Computed values

r2SCAN+rVV10 shifted to the HSE06 gap run on RbTl2TmI6 (R3) finished: long-wavelength index of refraction = 2.03, optical dielectric constant = 4.14, real part of the complex refractive index at 589 nm = 2.13, double refraction at long wavelengths = 0.043, Δn at 589 nm = 0.055, Abbe's number = 15
r2SCAN+U shifted to the HSE06 gap run on Fe3OF7 (Cc) finished: direct absorption onset at α = 1 μm⁻¹ = 4.02 eV, calculated absorption onset relative to the band gap = 0.01 eV, direct absorption onset at α = 10 μm⁻¹ = 4.32 eV, α at 589 nm (direct transitions only) = 0.00 per μm, ideal solar cell efficiency for a 0.5 μm thick absorber with direct absorption only = 0.0 %
DFT (r2SCAN) run on K2Na2Eu4Ta2O13 (C2/c) finished: mean net atomic charge of K from Bader analysis = 0.85 e, mean net atomic charge of Na from Bader analysis = 0.87 e, mean net atomic charge of Eu from Bader analysis = 2.07 e, mean net atomic charge of Ta from Bader analysis = 2.83 e, mean net atomic charge of O from Bader analysis = -1.34 e
r2SCAN+rVV10 run on Y6CoBi2 (P-62m) finished: product of resistivity and electron mean free path along the least favourable axis = 70.2 ×10⁻¹⁶ Ω m², spin polarization of the current = 44 %
DFT (r2SCAN) run on HfCrSi (P-62m) finished: formation energy from the elements = -0.59 eV atom⁻¹
hybrid DFT (HSE06) run on Rb3Ag2CoF9 (C2/m) finished: calculated direct gap Eg^dir = 0.28 eV
r2SCAN+U+rVV10 run on V2I3Br3 (Pm) finished: average spin moment per V atom including induced moments = 2 μB
r2SCAN shifted to the HSE06 gap run on strontium niobium oxynitride (SrNbO2N) (Ima2) finished: refractive index at 589 nm for light polarized along a = 2.33, refractive index n along [010] at λ = 589 nm = 2.56, nc(589 nm) = 2.64
r2SCAN+U+rVV10 run on Tl2MnUCl8 (P2/m) finished: μ_Mn = 4.38 μB, μ_U = 1.88 μB
DFT (r2SCAN) run on FrAgGeF6 (P312) finished: mean atoms-in-molecules (AIM) basin volume for Fr = 42.9 Å^3, mean atoms-in-molecules (AIM) basin volume for Ag = 22.2 Å^3, mean atoms-in-molecules (AIM) basin volume for Ge = 5.5 Å^3, mean atoms-in-molecules (AIM) basin volume for F = 16.0 Å^3
r2SCAN+rVV10 run on CrHfTe4 (P2/m) finished: modulus of rigidity (G) = 16.1 GPa, Young's modulus (Y) = 41.6 GPa, Poisson's ratio (μ) = 0.29, mass per unit volume = 7.20 g/cm^3, incompressibility K = 31.0 GPa, A^U = 1.4
r2SCAN+U run on LiV2O3(PO4) (P21) finished: Js = 0.20 T
DFT (r2SCAN) run on gadolinium oxychloride (GdOCl) (P4/nmm) finished: 3p orbital population per Cl atom (occupied states) = 5.5, centre of gravity of the occupied Cl 3p states with respect to the top of the valence band = -1.97 eV
DFT (r2SCAN) run on Ba3Ag2Zn9 (Immm) finished: unscreened Drude plasma frequency ħω_p = 3.78 eV, minimum unscreened plasma energy over polarizations = 3.00 eV, ħω of the lowest plasmon = 9.13 eV, Q_LSP (−ε′/ε″) at 633 nm = 0.36, fraction of incident sunlight absorbed by an opaque specimen = 36 %, visible light transmittance of a 10 nm film = 30 %
r2SCAN+rVV10 run on NiAuBi4 (C2/c) finished: 3d orbital population per Ni atom (occupied states) = 8.9, Ni 3d-band center vs. EF (occupied states) = -2.06 eV, 5d orbital population per Au atom (occupied states) = 9.7, Au 5d-band center vs. EF (occupied states) = -4.68 eV, 6s orbital population per Bi atom (occupied states) = 1.9, Bi 6s-band center vs. EF (occupied states) = -11.07 eV
r2SCAN+U run on Zn2CoF6 (C2/c) finished: electron band mass = 0.49 m₀
r2SCAN+rVV10 run on C22H28I2N4O2PtS2 (P-1) finished: electron band mass = 7.40 m₀
r2SCAN+U run on Co2TeO3 (C2/c) finished: 2p orbital population per O atom (occupied states) = 5.1, centre of gravity of the occupied O 2p states with respect to the top of the valence band = -5.08 eV
r2SCAN+rVV10 run on alpha-thorium(IV) chloride finished: electron density-of-states effective mass = 25 m₀, effective density of states in the conduction band at 300 K = 3.2e+21 per cm³, energy offset of the second conduction band from the first = 0.00 eV, mh = 0.89 m₀, density of states effective mass of holes = 1.1 m₀, effective DOS Nv (T = 300 K) = 2.8e+19 per cm³
DFT (r2SCAN) run on BaAl2GeO6 (C2/c) finished: hole mass along the b-axis = 1.8 m₀, hole effective mass mh* at 5° from [100] = 3.1 m₀, mh at 5° to the (001) plane normal = 3.1 m₀
DFT (r2SCAN) run on CaAgScS3 (P21/m) finished: B/G ratio = 2.06, P-wave velocity VP = 5.08 km/s, transverse elastic wave velocity vt = 2.75 km/s, average sound velocity = 3.07 km/s, θD = 334 K, minimal lattice thermal conductivity (k_min) = 0.79 W m-1 K-1
DFT (r2SCAN) run on La3Mg2Pd4 (C2/m) finished: nearest-neighbour Mg–Pd distance = 2.68 Å, nearest-neighbour La–Pd distance = 2.99 Å
DFT (r2SCAN) run on GaCrTi3Se8 (R3m) finished: electron band mass = 0.99 m₀
DFT (r2SCAN) run on BaUO2(PO4)F (P21/c) finished: mean atoms-in-molecules (AIM) basin volume for Ba = 25.1 Å^3, mean atoms-in-molecules (AIM) basin volume for U = 14.4 Å^3, mean atoms-in-molecules (AIM) basin volume for P = 2.8 Å^3, mean atoms-in-molecules (AIM) basin volume for O = 15.9 Å^3, mean atoms-in-molecules (AIM) basin volume for F = 13.7 Å^3
r2SCAN+rVV10 run on Cs4La3AcTe8 (R-3m) finished: mean atoms-in-molecules (AIM) basin volume for Cs = 41.4 Å^3, mean atoms-in-molecules (AIM) basin volume for La = 24.2 Å^3, mean atoms-in-molecules (AIM) basin volume for Ac = 27.7 Å^3, mean atoms-in-molecules (AIM) basin volume for Te = 53.6 Å^3
r2SCAN+rVV10 shifted to the HSE06 gap run on C15H15ClN4O4 (P-1) finished: long-wavelength index of refraction = 2.04, optical dielectric constant = 4.15, real part of the complex refractive index at 589 nm = 2.74, double refraction at long wavelengths = 1.052, Δn at 589 nm = 2.451, direct absorption onset at α = 1 μm⁻¹ = 2.20 eV
r2SCAN+rVV10 run on Cs2PdBr2Cl2 (Cmmm) finished: 3p orbital population per Cl atom (occupied states) = 5.6, centre of gravity of the occupied Cl 3p states with respect to the top of the valence band = -2.24 eV
DFT (r2SCAN) run on CaSc2Ga9 (P4/mmm) finished: imaginary dielectric function ε2 (interband only) at 0.5 eV = 54, imaginary dielectric function ε2 (interband only) at 0.75 eV = 33, imaginary dielectric function ε2 (interband only) at 1 eV = 41, imaginary dielectric function ε2 (interband only) at 1.25 eV = 52, imaginary dielectric function ε2 (interband only) at 1.5 eV = 47, imaginary dielectric function ε2 (interband only) at 2 eV = 34
DFT (r2SCAN) run on Sc8RhSn2 (Immm) finished: mean net atomic charge of Sc from Bader analysis = 1.12 e, mean net atomic charge of Rh from Bader analysis = -3.64 e, mean net atomic charge of Sn from Bader analysis = -2.66 e
DFT (r2SCAN) run on ZrSb(PO4)3 (R3c) finished: incompressibility K = 78.5 GPa
r2SCAN+U shifted to the HSE06 gap run on PbMn(SO4)2 (P43212) finished: long-wavelength index of refraction = 1.76, optical dielectric constant = 3.09, real part of the complex refractive index at 589 nm = 1.78, double refraction at long wavelengths = 0.004, Δn at 589 nm = 0.004, Abbe's number = 50
r2SCAN+U run on Cs2MnSnO4 (I-4) finished: in-plane (ab) electron effective mass = 0.42 m₀, electron mass parallel to the c-axis = 0.40 m₀